Simulation summary

Ba2YInTe5 (space group #36); HSE06 with spin–orbit coupling; undoped conductivity over relaxation time (a, 600 K) 8.5e-05 ×10¹⁸ per Ω m s; undoped conductivity over relaxation time (a, 900 K) 0.0070 ×10¹⁸ per Ω m s; undoped conductivity over relaxation time (b, 600 K) 2.6e-05 ×10¹⁸ per Ω m s; undoped conductivity over relaxation time (b, 900 K) 0.0017 ×10¹⁸ per Ω m s; undoped conductivity over relaxation time (c, 600 K) 5.1e-05 ×10¹⁸ per Ω m s; undoped conductivity over relaxation time (c, 900 K) 0.0039 ×10¹⁸ per Ω m s
Fe4Al (space group #87); r2SCAN (remark: has imaginary modes; without LO-TO splitting); highest zone-center phonon frequency 357 cm-1